Calculated properties

formula	case	functional	remark	result
amorphous In-Ga oxide (In:Ga = 1:1)	O atom (bonded to 1 In and 2 Ga; 3.72 Å from the defect) at an O vacancy (charge +2; the missing O was bonded to 2 In and 1 Ga; nearest metals In at 2.1 Å, Ga at 2.5 Å, In at 2.6 Å, In at 3.2 Å and In at 3.3 Å)	r2SCAN	not checked against measurements; a learned potential made the glass; includes a lasting rearrangement of the glass; without the cell's charged background, about 0.2 eV higher per unit of positive charge; with the core hole its sign may differ	initial-state O 1s binding-energy shift (relative to its element's mean in the defect-free film) 0.34 eV; initial-state O 1s binding-energy shift (relative to the same atom without the defect) -0.04 eV
Rh + Tl system (two neutral atoms in free space)	lowest electronic state found, spin-unrestricted	scalar-relativistic CCSD(T)	unlike r2SCAN's	net number of unpaired spins (1 Å apart) 0.00; net number of unpaired spins (1.2 Å apart) 0.00